compound & space group & system & method & remark & result \\
\hline
tetragonal Mn-Fe-Ni compound MnFe2Ni9 & P4/mmm & Co dopant on a Ni site (Co_Ni) (site 1 of 4), 11.1% Co & PBE & - & DOS near E_F (about ±0.4 eV) 0.822 states/eV per atom; degree of spin polarisation around E_F -29.82 %; total spin moment m_s of the cell 15.14 μB; largest atomic spin magnetic moment 3.111 μB \\
Pt3Pd2Ni3Si4 & Pm & Ga substituting for Si (next to 2 Ni, 1 Pd and 4 Pt), 1 in 8 & r2SCAN & - & DOS near E_F (about ±0.4 eV) 0.221 states/eV per atom \\
hexagonal Na2NBr & P-6m2 & neutral He in an interstitial position (He_i), 32-atom cell & r2SCAN & - & DOS near E_F (about ±0.4 eV) 0.318 states/eV per atom \\
TiSnSe4 & P-3m1 & neutral Se vacancy (next to 3 Ti), 24-atom cell & rSCAN & - & DOS near E_F (about ±0.4 eV) 0.348 states/eV per atom \\
rhombohedral LiOs2AgO6 (lithium osmium silver oxide) & R32 & B dopant on an O site (B_O) (next to 1 Li and 2 Os), 1 in 24 & PBEsol & - & DOS near E_F (about ±0.4 eV) 0.524 states/eV per atom \\
Ni2SbTe2 & P63/mmc & (11-20) surface, 5.8 Å film & PBEsol & - & DOS near E_F (about ±0.4 eV) 0.847 states/eV per atom \\
orthorhombic HfTa2Ge6 (hafnium tantalum germanide) & C222 & neutral Ge monovacancy (V_Ge) (next to 5 Ge, 3 Hf and 2 Ta), 36-atom cell & LAK & - & DOS near E_F (about ±0.4 eV) 0.298 states/eV per atom \\
trigonal In-Ga-Bi compound InGa2Bi3 & P3m1 & - & PBE & - & DOS near E_F (about ±0.4 eV) 0.167 states/eV per atom \\
LuSc2N3 & P-3m1 & C substituting for N (next to 6 Sc), 8.33% C & PBE & doubtful & DOS near E_F (about ±0.4 eV) 0.157 states/eV per atom \\
rhombohedral ordered Ta0.5Nb0.5C & R-3m & neutral C monovacancy (V_C), 28-atom cell & PBEsol & - & DOS near E_F (about ±0.4 eV) 0.349 states/eV per atom \\
rhombohedral ordered In0.5Ga0.5P & R-3m & neutral P monovacancy (V_P), 28-atom cell & PBEsol & - & DOS near E_F (about ±0.4 eV) 0.343 states/eV per atom \\
orthorhombic Ti-Co-Pt-Al compound TiCoPtAl & Pmmm & Sc dopant on a Ti site (Sc_Ti), 25% Sc & PBEsol & - & DOS near E_F (about ±0.4 eV) 0.706 states/eV per atom; degree of spin polarisation around E_F 13.76 %; total spin moment m_s of the cell 3.143 μB; largest atomic spin magnetic moment 0.790 μB \\
tetragonal HfTaC2 (hafnium tantalum carbide) & P4/mmm & - & SCAN & - & DOS near E_F (about ±0.4 eV) 0.229 states/eV per atom \\
SrPd2As2 & I4/mmm & - & PBE & - & DOS near E_F (about ±0.4 eV) 0.453 states/eV per atom \\
hexagonal zirconium(III) chloride & P63/mcm & neutral O in an interstitial position (O_i), 24-atom cell & LDA & doubtful: the average over energy may be far from the value at the Fermi level itself, and can even change the other way & DOS near E_F (about ±0.4 eV) 0.116 states/eV per atom \\
monoclinic ordered W0.5Mo0.5Se0.75Te1.25 & Pm & Sb dopant on a Te site (Sb_Te) (site 3 of 5), 10% Sb & vdW-DF & - & DOS near E_F (about ±0.4 eV) 0.347 states/eV per atom \\
orthorhombic BaCu3O4 (barium copper oxide) & Cmmm & neutral Cu monovacancy (V_Cu) (site 2 of 2), 32-atom cell & WC & - & DOS near E_F (about ±0.4 eV) 0.369 states/eV per atom \\
monoclinic Cu-Al compound CuAl7 & C2/m & neutral Cu on the Al site (Cu_Al) (site 3 of 4), 32-atom cell & PBEsol & - & DOS near E_F (about ±0.4 eV) 0.371 states/eV per atom \\
orthorhombic tungsten(IV) telluride & - & - & r2SCAN+rVV10 & - & DOS near E_F (about ±0.4 eV) 0.249 states/eV per atom \\
monoclinic ordered Ge0.4Sn0.6 & C2/m & - & LDA & - & DOS near E_F (about ±0.4 eV) 0.092 states/eV per atom \\
Ti2Ta3Nb2C7 & R3m & B substituting for C (site 3 of 7), 14.3% B & PBE & - & DOS near E_F (about ±0.4 eV) 0.309 states/eV per atom \\
orthorhombic ordered Zr0.5Ti0.5Si2 & Amm2 & neutral Si monovacancy (V_Si) (site 3 of 4), 30-atom cell & r2SCAN+SOC & - & DOS near E_F (about ±0.4 eV) 0.283 states/eV per atom \\
tetragonal ordered W0.5Mo0.5Si2 & P4/mmm & - & optB88-vdW & - & DOS near E_F (about ±0.4 eV) 0.137 states/eV per atom \\
CdZn5 & P-6m2 & neutral Zn vacancy (site 2 of 3), 24-atom cell & LDA & - & DOS near E_F (about ±0.4 eV) 0.263 states/eV per atom \\
monoclinic Ti4C3 (titanium carbide) & C2/m & under +3% of biaxial strain in the (10-10) plane & PBEsol & - & DOS near E_F (about ±0.4 eV) 0.622 states/eV per atom \\
orthorhombic ZrTiN (zirconium titanium nitride) & Cmmm & - & r2SCAN & - & DOS near E_F (about ±0.4 eV) 0.494 states/eV per atom \\
SrAuSi3 & I4mm & Ag substituting for Au, 1 in 5 & r2SCAN & - & DOS near E_F (about ±0.4 eV) 0.244 states/eV per atom \\
hexagonal TiNb4AlC2 (titanium niobium aluminum carbide) & P-6m2 & - & PBE & - & DOS near E_F (about ±0.4 eV) 0.683 states/eV per atom \\
orthorhombic ordered Nb0.5Ta0.5Al3 & Cmmm & - & WC & - & DOS near E_F (about ±0.4 eV) 0.179 states/eV per atom \\
trigonal TiNb2Mo2N5 (titanium niobium molybdenum nitride) & P3m1 & vanadium dopant on a Mo site (site 1 of 2), 25% V & PBE & - & DOS near E_F (about ±0.4 eV) 0.343 states/eV per atom \\
orthorhombic Si4CGe3 & Amm2 & - & AM05 & - & DOS near E_F (about ±0.4 eV) 0.138 states/eV per atom \\
cubic Laves phase TiCo2 & - & Zr dopant on a Ti site (Zr_Ti), 12.5% Zr & r2SCAN & - & DOS near E_F (about ±0.4 eV) 1.306 states/eV per atom \\